Simulation summary

Task: estimate the PBEsol result for Cr2FeAl intermetallic (F-43m) (remark: doubtful).
Answer: cell length a 5.685 Å, volumetric mass density 6.755 g/cm³, avg. NN distance r_NN 2.462 Å and shortest interatomic distance 2.462 Å

Q: What does r2SCAN+D3(BJ) give for Ba6RuOsN6O (R3) (remark: doubtful: the cell isn't fully relaxed)?
A: The theoretical E_gap is 0.00 eV.

Task: estimate the PBEsol result for a neutral Rb vacancy in Rb2OsF2Cl4 (C2/m) (36-atom cell).
Answer: total magnetic moment per cell 9 Bohr magnetons and largest local magnetic moment (spin contribution) 1.166 Bohr magnetons

Q: What does r2SCAN give for the (101) surface of PdSe (P42/mmc) (12.7 Å film)?
A: The surface energy per unit area is 0.56 J/m².

Task: estimate the DD-RSH-CAM result for a neutral Mn vacancy in TiMnO4 (P21/c) (36-atom cell).
Answer: theoretical occupied-unoccupied gap 0.563 eV, total magnetic moment per cell 1 Bohr magnetons and largest local magnetic moment (spin contribution) 2.877 Bohr magnetons

Task: estimate the LDA result for bismuth substituting for sulfur (site 3 of 3) in enargite-type Cu3SbS4 (1 out of 16).
Answer: DOS near E_F (about ±0.4 eV) 0.418 states/eV per atom

Task: estimate the r2SCAN result for the (11-20) surface of zirconium zinc indium carbide Zr4ZnInC2 (P-6m2) (d_slab = 5.0 Å).
Answer: DOS near E_F (about ±0.2 eV) 0.789 states/eV per atom

Task: estimate the r2SCAN result for Au7Cd2Ga2 intermetallic (C2/m).
Answer: volume per atom 18.7 A^3/atom

Task: estimate the r2SCAN result for silicon substituting for antimony in barium zinc antimonide BaZn2Sb2 (I4/mmm) (1 out of 10).
Answer: cell length a 4.358 Å, c lattice constant 14.26 Å, mean dopant-site bond length (CN = 4) 2.487 Å and relative change in volume per atom -2.248 %

Q: What does optB88-vdW give for a neutral Pt vacancy in Ca2PtGe2 (C2/m) (30-atom cell, from the pure elements) (remark: doubtful: it includes the strain energy of another functional's geometry)?
A: The E_f is 2.30 eV.

Q: What does r2SCAN+D3(BJ)-ATM give for ZrHfS2Se2 (P2_1/m)?
A: The volume per atom is 24.4 A^3/atom.

Task: estimate the PBEsol result for TiAl3-type Ga3Hf.
Answer: DOS near E_F (about ±0.4 eV) 0.276 states/eV per atom